Simulation summary

formula, space group, case, functional, result
rhombohedral Be3ZnS2Se2, R3m, "-4.5% biaxial strain in the (0001) plane, other dimensions held", TM, "energy relative to the unstrained cell 46.40 meV/atom; mean in-plane stress, positive in tension -10.83 GPa"
BaMg2SeS2, Immm, "+3% uniaxial strain along [001], other dimensions held", optB88-vdW, "energy relative to the unstrained cell 7.236 meV/atom; uniaxial stress, positive in tension 2.608 GPa"
Fr2NaGaCl5F, I4mm, +5.4% shear strain between [110] and [001], PET-MAD-S 1.6 (machine-learned potential), energy relative to the unstrained cell 3.833 meV/atom; shear stress 0.904 GPa
rhombohedral GaAlNP, R3m, -1% biaxial strain in the (0001) plane, HSE06 hybrid DFT, "energy relative to the unstrained cell 2.376 meV/atom; mean in-plane stress, positive in tension -2.461 GPa"
tetragonal Al5P2As3, I-4m2, "+2% biaxial strain in the (110) plane, other dimensions held", GFN1-xTB (tight binding), "energy relative to the unstrained cell 7.582 meV/atom; mean in-plane stress, positive in tension 2.690 GPa"
tetragonal AlP, P4_2/mnm, -3% biaxial strain in the (100) plane, DFT-LDA, "energy relative to the unstrained cell 10.44 meV/atom; mean in-plane stress, positive in tension -2.595 GPa"
triclinic Bi3SbS4Br4, P1, +1.2% biaxial strain in the (100) plane, r²SCAN+D3(BJ), "energy relative to the unstrained cell 1.270 meV/atom; mean in-plane stress, positive in tension 0.593 GPa"
KTaO3, Pm-3m, -2.4% uniaxial strain along [001], SevenNet-l3i5 (machine-learned potential), "energy relative to the unstrained cell 9.801 meV/atom; uniaxial stress, positive in tension -10.27 GPa"
HfSeTe, P3m1, "+3% biaxial strain in the (0001) plane, other dimensions held", r²SCAN+D3(BJ), "energy relative to the unstrained cell 17.81 meV/atom; mean in-plane stress, positive in tension 3.280 GPa"
skippenite (Bi2Se2Te), R-3m, +0.75% biaxial strain in the (0001) plane, DFT-LDA, "energy relative to the unstrained cell 0.756 meV/atom; mean in-plane stress, positive in tension 0.577 GPa"
Hg4Se3S, Amm2, -1.5% uniaxial strain along [010], MACE-MPA-0 (machine-learned potential), "energy relative to the unstrained cell 0.577 meV/atom; uniaxial stress, positive in tension -0.395 GPa"
wurtzite InSb, -, -1.5% biaxial strain in the (0001) plane, PET-OMAD-S (machine-learned potential), "energy relative to the unstrained cell 4.004 meV/atom; mean in-plane stress, positive in tension -1.256 GPa"